Calculated properties

r²SCAN+U run on Sr3Co3O8 (P-3) finished: net moment = 0.50 μB per atom
r²SCAN+U run on Rb2FeCl5 (P4/mmm) finished: net moment = 0.00 μB per atom
HSE06 run on ordered TlHg0.5Zn0.5F3 (R-3) finished: net moment = 0.00 μB per atom
r²SCAN run on NaSbO (P21/m) finished: net moment = 0.00 μB per atom
r²SCAN+rVV10 run on CsZn3AlSe5 (P2221) finished: net moment = 0.00 μB per atom
r²SCAN run on KLi3PbO4 (I4/m) finished: net moment = 0.00 μB per atom
r²SCAN+rVV10 run on ordered Rb0.875Li0.125C6Cl (Pm) finished: net moment = 0.00 μB per atom
r²SCAN+rVV10 run on Li2Ba3C6S4 (R-3m) finished: net moment = 0.00 μB per atom
r²SCAN run on MgMnHg2 (Fm-3m) finished: net moment = 1.02 μB per atom
r²SCAN+rVV10 run on WOF2 (Ima2) finished: net moment = 0.00 μB per atom
r²SCAN run on LuBi(BO3)2 (C2/m) finished: net moment = 0.00 μB per atom
PBE run on AuCrS2 (R-3m) finished: net moment = 0.00 μB per atom